DFT results

tetragonal AgSe in #87, uniaxial strain ε = +1.2% along [001] by hybrid DFT (HSE06) -> density of states within about 0.2 eV of the Fermi level 0.279 states/eV per atom
cubic ordered Cs3Ta0.5Nb0.5Te4 in #215 by hybrid DFT (HSE06) -> onset of strong absorption (10 per μm) 2.447 eV, reflectance at 589 nm 21.34 %, refractive index at 589 nm 2.713, extinction coefficient at 589 nm 0.092, refractive index at 193 nm 1.921, extinction coefficient at 193 nm 1.021
beta-Mn2V2O7 in C2/m by WC+U -> net magnetic moment 0.9 μB per atom
Rb3KZn2Pb2 in Pm, -2.25% biaxial strain in the (001) plane, other dimensions held by PET-OMAD-S (machine-learned potential) -> energy relative to the unstrained cell 3.029 meV/atom, mean in-plane stress, positive in tension -0.576 GPa
tetragonal UCoP2 in #139 by HISS -> density of states within about 0.2 eV of the Fermi level 0.358 states/eV per atom, spin polarisation near the Fermi level -43.40 %, largest spin moment on one atom 1.753 μB
tetragonal P3S3O2 in #139 by r2SCAN+D3(BJ) -> volume 14 Å³ per atom
orthorhombic potassium niobate in #38 by hybrid DFT (HSE06) -> calculated smallest direct gap 4.229 eV
triclinic C10H2CuF12O4 in #2, under 1 GPa by r2SCAN+D3(BJ)-ATM -> largest spin moment on one atom 0.661 μB
tetragonal Zr2N2O in #139, (100) plane strained biaxially by +3%, remaining dimensions unchanged by SCAN+rVV10 (remark: doubtful) -> mean electron effective mass 0.40 electron masses
rhombohedral KHBr2 in #166 by HISS -> elastic Debye temperature 90.93 K
cubic ScNi4Co in #216 by DFT (r2SCAN) -> density of states within about 0.2 eV of the Fermi level 0.934 states/eV per atom, spin polarisation near the Fermi level -67.61 %, largest spin moment on one atom 1.874 μB
trigonal ordered Sn0.375Ge0.25Si0.375 in #156 by GFN1-xTB (tight binding) -> lowest optical phonon at the zone centre (negative if imaginary) 15.16 cm⁻¹
monoclinic Al4Te3O3 in #8 by DFT (PBEsol) -> mean electron effective mass 0.30 electron masses
monoclinic Y2Mn2Ga2C in #12 by DFT (r2SCAN) -> density of states within about 0.2 eV of the Fermi level 0.549 states/eV per atom, spin polarisation near the Fermi level 17.03 %, largest spin moment on one atom 3.164 μB
monoclinic TeAsBr in #11 by vdW-DF-cx -> lowest optical phonon at the zone centre (negative if imaginary) 59.85 cm⁻¹
rhombohedral ordered Hg0.2Zn0.8Te in #160 by DFT (r2SCAN) -> mean electron effective mass 0.08 electron masses